1. orthorhombic ZrSi2 in #63, palladium incorporated on the silicon sublattice (Pd_Si), the lowest of the inequivalent sites: DFT (r2SCAN) (remark: not checked against measurements) solution energy (against bulk Pd and bulk Si) -0.65 eV
2. cubic BaF2 in #225, fluorite-type structure, in shear on (001) along [110], other stresses relaxed: DFT (PBEsol) true shear stress (at 1.4% shear strain) 0.37 GPa, true shear stress (at 3.5% shear strain) 0.91 GPa, true shear stress (at 7% shear strain) 1.79 GPa, true shear stress (at 10.5% shear strain) 2.62 GPa, true shear stress (at 14% shear strain) 3.40 GPa, true shear stress (at 17.5% shear strain) 4.04 GPa
3. HCHO* → CH2* + O* step on the (111) facet of Rh precovered with 1.3 hfac per nm², 1.57 nm² cell, hfac: hexafluoroacetylacetonate: rev-vdW-DF2 (remark: this method missed its lab check on clean surfaces' barriers; the clean surface's cell may differ in width) energy of the transition state less that on the clean surface, both relative to the gas -0.07 eV
4. alpha-Al2O3 in #167, hydrogen-hafnium pair (H_i–Hf_Al), net spin 0 μB at charge +2 and 1 μB at charge +1, in a metastable form at charge +2: HISS (remark: one charge is never the lowest (negative U); the pair isn't bound at some charges; this method missed its lab check) transition level above valence band (+2/+1) 5.79 eV, transition level below conduction band (+2/+1) 3.65 eV